Computed values

ScFeH$_{4}$ (P4/mmm) | r2SCAN | E$_{f}$ -0.30 eV atom⁻¹
KAg$_{2}$MoF$_{6}$ (Fm$\bar{3}$m) | r²SCAN+U | E$_{f}$ -2.00 eV atom⁻¹
Mn$_{2}$InO$_{4}$ (R3m) | r²SCAN+U | E$_{f}$ -1.98 eV atom⁻¹
NaBaLuCl$_{6}$ (R3) | PBE | E$_{f}$ -2.28 eV atom⁻¹
KRuO$_{3}$ (P6$_{3}$/mmc) | r2SCAN | E$_{f}$ -1.43 eV atom⁻¹
Ra$_{3}$Sr$_{2}$Fe$_{3}$O$_{12}$ (R3) | r²SCAN+U | E$_{f}$ -2.21 eV atom⁻¹
rubidium niobate (Imma) | r2SCAN | E$_{f}$ -2.62 eV atom⁻¹
HfSeS (P3m1) | r²SCAN+D4 | E$_{f}$ -1.68 eV atom⁻¹